DFT results

At the RPBE on rescaled r2SCAN geometries level, one P atom captured by the Si monovacancy in NiSi in Pnma, orthorhombic (remark: not checked against measurements; the lowest interstitial has a host atom off its site, which may take a high barrier to reach; in the undisturbed crystal it would dissolve less, bind to vacancies much more strongly and perhaps move faster) shows a log10 of the vacancy-to-host-atom ratio at which half of the phosphorus is trapped at 400 °C of -28.7 and a log10 of the vacancy-to-host-atom ratio at which half of the phosphorus is trapped at 800 °C of -18.0.